According to r2SCAN with HSE06 band edges, vanadium at the niobium position in ζ-niobium(V) oxide (remark: a charge may not be stable; a further charge may be stable; this method missed its lab check) has a lowest stable charge state q of -3 e. According to r2SCAN with HSE06 band edges, Mn(Ta) in anosovite-type tantalum(V) nitride (on the 8f site with 6 N neighbours at a mean 2.09 Å) (remark: a lower state may be missing; a further charge may be stable; this method missed its lab check) has a lowest stable charge state q of -2 e. According to HSE, Pt(i) in rutile magnesium fluoride [P42/mnm, No. 136] (remark: a further charge may be stable; a lower state may be missing; this method missed its lab check) has a lowest stable charge state q of -2 e. According to HSE, Ag(i) in aluminum antimonide (remark: a lower state may be missing; the guest may have taken a host atom's site; this method missed its lab check) has a lowest stable charge state q of -1 e. At the r2SCAN+rVV10 with HSE06 band edges level, Rh(Al) in ordered AlSb0.5As0.5 [P-4m2, No. 115] (an ordered alloy) shows a lowest stable charge state q of -1 e. According to HSE, Mg(i) in ordered In0.25Al0.75As [P-43m, No. 215] (an ordered alloy) (remark: a further charge may be stable; a lower state may be missing; the guest may have taken a host atom's site; this method missed its lab check) has a lowest stable charge state q of 0.00 e. At the DD-RSH-CAM level, Mg(i) in luzonite Ga0.75Al0.25As (an ordered alloy) (remark: a further charge may be stable; a lower state may be missing; the guest may have taken a host atom's site; this method missed its lab check) shows a lowest stable charge state q of 0.00 e. According to r2SCAN with HSE06 band edges, Pd on W's site in WO3 [P21/c] (remark: a further charge may be stable) has a lowest stable charge state q of -3 e. According to DD-RSH-CAM, vanadium at the zirconium position in zircon-type ZrSiO4 (remark: the carriers may be the host's own; a charge may not be stable; this method missed its lab check) has a lowest stable charge state q of -3 e. At the r2SCAN with HSE06 band edges level, Re(Zr) in monoclinic zirconium dioxide [P21/c, No. 14] shows a lowest stable charge state q of -3 e. According to DD-RSH-CAM, interstitial Cl in rock-salt PbSe [Fm-3m] (remark: a lower state may be missing; this method missed its lab check) has a lowest stable charge state q of -1 e. According to r2SCAN with HSE06 band edges, Nb(Ga) in gallium phosphide has a lowest stable charge state q of -1 e. At the HSE level, Ga(Ca) in fluorite calcium fluoride (remark: a charge may not be stable; this method missed its lab check) shows a lowest stable charge state q of -4 e. According to HSE, Ba(Al) in ordered AlSb0.75As0.25 [P-43m, No. 215] (an ordered alloy) (remark: a further charge may be stable; not checked against measurements) has a lowest stable charge state q of -1 e.